| formula | system | theory | remark | TS Mo···C distance (bond cleavage) [Å] | q_Bader(ads) at the TS [e] | change in forward activation energy on including zero-point energy [eV] |
|---|---|---|---|---|---|---|
| reaction MoO(PhEt)* → MoO* + PhEt* on Mo(110) | PhEt: ethylbenzene | rev-vdW-DF2 | the saddle has no imaginary mode on a rigid slab | 3.30 | -1.65 | -0.01 |